{"formula": "Ag3 Au4 Cu2", "sg": "C2/m", "xc": "r²SCAN", "real part of the dielectric function at 633 nm": -12, "optical dielectric constant (imaginary part, 633 nm)": 3.8}
{"formula": "B5 Br1 Eu2 O9", "sg": "Pnn2", "xc": "r²SCAN", "ratio of bulk modulus to shear modulus": 1.54, "longitudinal sound velocity [km/s]": 5.62, "vt [km/s]": 3.31, "mean sound velocity vm [km/s]": 3.67, "Debye temperature TD [K]": 471, "minimum lattice contribution to the thermal conductivity [W/(m K)]": 1.3}
{"formula": "Rh7 Si4 Y3", "sg": "C2/m", "xc": "r²SCAN", "L* (CIELAB colour)": 79, "a*": 0.00, "yellowness (b*)": 1, "C* (CIELAB color)": 1}
{"formula": "ordered K1.5Na0.5ZrO3", "sg": "C2/m", "xc": "HSE06", "calculated smallest direct gap [eV]": 5.89, "calculated band gap including spin-orbit coupling [eV]": 5.89}